Calculated properties

HfN (Fm-3m), free-standing 0.68 nm thick (100) film, 3 atomic layers, 300 K, current along [001] by PBEsol + non-self-consistent spin-orbit coupling on rescaled r2SCAN geometries (remark: not checked against measurements) => ballistic conductance per width G/W at -0.2 eV relative to the Fermi level 6.32 G₀/nm, ballistic conductance per width G/W at -0.1 eV relative to the Fermi level 6.86 G₀/nm, ballistic conductance per width G/W at +0.1 eV relative to the Fermi level 7.26 G₀/nm, ballistic conductance per width G/W at +0.2 eV relative to the Fermi level 7.56 G₀/nm
amorphous In-Ga-Zn-O (In:Ga:Zn = 5:1:6), O atom (bonded to 2 In and 1 Ga; 3.77 Å from the defect) at an O vacancy with one H 2.6 Å away (charge -1; as H on metal; the missing O was bonded to 2 In and 2 Zn; the metals nearest to the vacant site are In at 1.6 Å, In at 1.9 Å, Zn at 2.6 Å, Zn at 2.7 Å and Zn at 2.9 Å) by LAK on r2SCAN geometries (remark: such values missed their lab check; a learned potential made the glass; it may ionize in a larger cell; metals trap two of the electrons, and in HSE06 such forms are almost never as stable as charge +1) => oxygen-17 quadrupolar coupling C_Q -5.20 MHz
alpha-Al$_{2}$O$_{3}$ (R$\bar{3}$c), Mn$_\text{Al}$ defect, charge -1, spin 5/2, about C3 symmetry, nucleus: Al with 6 O at 1.85 to 1.99 Å, 3.41 Å from the atom with the most spin, mean of 3 alike by r2SCAN on HSE06 geometries (remark: the isotropic part lacks core polarization) => isotropic hyperfine parameter a for ²⁷Al 1.77 MHz, ²⁷Al anisotropic hyperfine constant b (A∥ = a + 2b) 0.57 MHz
Si$_{2}$N$_{2}$O (amorphous, surface groups per nm²: 1.7 NH$_{2}$, 3.4 OH, 3.4 NH), etch step (*O)Si(OH)3 + H2O(g) + H2O(g) → *OH + H2O(g) + Si(OH)4(g) (H2O breaking the last Si-O back bond, with a second H2O as the proton's relay; once the site has reacted with 2 H2O), four-coordinate Si site, Si-O = 1.62/1.63/1.63/1.68 Å in the initial state, 1.68 Å bond dissociates, 1.18 nm² periodic cell by RPBE//r2SCAN+rVV10 (remark: not checked against measurements; its edge-sharing tetrahedra may be unusually reactive; one patch of a glass that a learned potential made; one site of one small amorphous model; the surface is metastable, as it has a lower form) => overall reaction energy (isolated reactants to isolated products) -2.07 eV, reaction energy from separated reactants to adsorbed products -1.97 eV, ΔE for desorbing both volatile reaction products -0.10 eV